TM run on RbKPtTe₂ (1 0 0) surface in Imm2, No. 44, 10.0 Å slab (remark: doubtful: it includes the strain energy of another functional's geometry) finished: surface energy σ = 0.76 J m-2
rev-vdW-DF2 run on TaWMo (1 0 0) surface in Fmm2, No. 42, 6.4 Å slab (remark: doubtful: it includes the strain energy of another functional's geometry) finished: surface energy σ = 3.86 J m-2
PET-OMat-S (machine-learned potential) run on Ta3Nb2V2N7 in P3m1 finished: ΔHf = -1.15 eV/atom
DFT (PBEsol) run on WTi₃Mo₂C₆ (1 0 0) surface in C2/m, No. 12, 4.6 Å slab finished: D(E) averaged from about 0.2 eV below to about 0.2 eV above EF = 0.583 states/eV per atom
DFT (PBEsol) run on Nb₂MoZn in P4/mmm, No. 123 finished: D(E) averaged from about 0.2 eV below to about 0.2 eV above EF = 0.498 states/eV per atom, mean carrier speed at the Fermi energy = 4.277 10⁵ m/s, arithmetic mean of the Voigt and Reuss shear moduli = 78.35 GPa, aggregate Young's modulus Y (VRH) = 206.6 GPa, stiffness matrix element C11 = 308.6 GPa, stiffness matrix element C12 = 143.6 GPa
DFT (r2SCAN) run on Sr₂CaSnTe₄ in P2/m, No. 10, neutral Va_Sr (site 1 of 2), 32-atom cell, chemical potentials of the pure elements finished: defect formation enthalpy ΔHf = 4.91 eV
DFT (r2SCAN) run on A15 Mo₃Si in Pm3̄n, No. 223, Au_Mo, 1 out of 24 finished: lattice parameter along the a axis = 4.897 Å, mean dopant-site bond length (CN = 14) = 2.875 Å, lattice volume change on a per-atom basis = 0.745 %
rev-vdW-DF2 run on Ca₃Ag₂Zn in C2/m, No. 12, Cd_Ag, 1 out of 8 finished: D(E) averaged from about 0.4 eV below to about 0.4 eV above EF = 0.699 states/eV per atom